Simulation summary

Q: What does r2SCAN+rVV10 give for the triclinic C2H20CuLi2N6O22P6 (100) surface in P-1 (outermost layer H2O, subsurface O, from the bulk band edges)?
A: The ionization energy is 6.11 eV.

Task: estimate the DFT-HSE06 result for the monoclinic Ge2TeS (001) surface in P21/m (outermost layer Te, subsurface Ge, from the bulk band edges).
Answer: ionization energy 4.79 eV

Task: estimate the r2SCAN+U result for the (001) surface of MnSO4 in Cmcm (ending in half a plane of Mn over O, from the bulk band edges).
Answer: ionization energy 5.89 eV

Task: estimate the DFT-r2SCAN result for the wurtz-stannite Cu2MgSiSe4 (010) surface (outermost layer 2 Se, subsurface 2 Cu, from the bulk band edges).
Answer: ionization energy 5.04 eV

Task: estimate the DFT-HSE06 result for the wurtzite MnSe (11-20) surface (outermost layer MnSe, subsurface MnSe, from the bulk band edges).
Answer: ionization energy 6.60 eV

Task: estimate the DFT-r2SCAN result for the (100) surface of half-Heusler YNiBi in F-43m (ending in half a plane of Ni over YBi, from the bulk band edges).
Answer: ionization energy 3.62 eV

Q: What does DFT-HSE06 give for the tetragonal Cu2ZnSnS4 (110) surface in I-4 (outermost layer S, subsurface CuZn, from the bulk band edges)?
A: The ionization energy is 6.42 eV.
When Cu2ZnSnS4 (I-4) is measured, the ionisation energy is 5.28 eV (single crystal, XPS).

Task: estimate the DFT-HSE06 result for the monoclinic Mg4MnO5 (101) surface in C2/m (outermost layer Mg4MnO5, subsurface Mg4MnO5, from the bulk band edges).
Answer: ionization energy 4.29 eV

Q: What does r2SCAN+rVV10 give for the monoclinic Cu2CdGeTeSe3 (110) surface in Cm (outermost layer a half layer of Te, subsurface Cu, from the bulk band edges)?
A: The ionization energy is 5.35 eV.

Q: What does DFT-r2SCAN give for the monoclinic SrPt2S4 (100) surface in P21/m (outermost layer Sr, subsurface 2 S, from the bulk band edges)?
A: The ionization energy is 4.98 eV.

Task: estimate the DFT-HSE06 result for the triclinic Cu2Mg7O9 (12-2) surface in P-1 (outermost layer Cu2Mg7O9, subsurface Cu2Mg7O9, from the bulk band edges).
Answer: ionization energy 5.33 eV

Task: estimate the r2SCAN+U result for the (0001) surface of Ba3Mn2O8 in R-3m (ending in Ba over 3 O, from the bulk band edges).
Answer: ionization energy 3.61 eV

Task: estimate the DFT-r2SCAN result for the triclinic AgScCr2O8·2H2O (01-1) surface in P-1 (outermost layer H, subsurface a half layer of Ag and OH, from the bulk band edges).
Answer: ionization energy 6.22 eV

Task: estimate the DFT-HSE06 result for the (110) surface of zinc-blende BP in F-43m (ending in BP over BP, from the bulk band edges).
Answer: ionization energy 5.99 eV

Q: What does r2SCAN+rVV10 give for the hexagonal Sr5As3H (10-10) surface in P63/mcm (outermost layer As, subsurface Sr, from the bulk band edges)?
A: The ionization energy is 4.01 eV.

Task: estimate the DFT-HSE06 result for the orthorhombic C7H6NNaO3S2 (011) surface in P212121 (outermost layer H, subsurface O (out of NaCHO2N), CH, O, S (out of CS), a half layer of C2H4, C (out of CS), C2HO, NaCHON (out of NaCHO2N), C and C2H2S, from the bulk band edges).
Answer: ionization energy 6.79 eV

Task: estimate the DFT-HSE06 result for the monoclinic BiSc3S6 (001) surface in P21/m (outermost layer Sc, subsurface S, from the bulk band edges).
Answer: ionization energy 5.85 eV

Task: estimate the DFT-r2SCAN result for the monoclinic CuZn3O(PO4)2 (11-1) surface in C2/m (outermost layer O, subsurface O (out of ZnO), Zn (out of ZnO) and P, from the bulk band edges).
Answer: ionization energy 6.71 eV

Task: estimate the DFT-r2SCAN result for the beta-WO3 (110) surface in Pbcn (outermost layer WO, subsurface 2 O, from the bulk band edges).
Answer: ionization energy 8.74 eV

Task: estimate the r2SCAN+rVV10 result for the orthorhombic SrSnO2 (001) surface in Pmmn (outermost layer Sn, subsurface 2 O, from the bulk band edges).
Answer: ionization energy 5.50 eV

Q: What does r2SCAN+rVV10 give for the monoclinic P2S7 (010) surface in P21/c (outermost layer S, subsurface S, S, S and S, from the bulk band edges)?
A: The ionization energy is 6.40 eV.

Task: estimate the DFT-HSE06 result for the trigonal SrZnNiF6 (10-11) surface in P-31c (outermost layer F, subsurface F and Ni, from the bulk band edges).
Answer: ionization energy 8.16 eV

Task: estimate the DFT-HSE06 result for the triclinic BiRuO5 (001) surface in P1 (outermost layer O, subsurface 2 O, from the bulk band edges).
Answer: ionization energy 7.92 eV

Task: estimate the DFT-HSE06 result for the tetragonal MgMnGa4Se8 (100) surface in P-4 (outermost layer Se, subsurface a half layer of Se and MnGa2, from the bulk band edges).
Answer: ionization energy 7.11 eV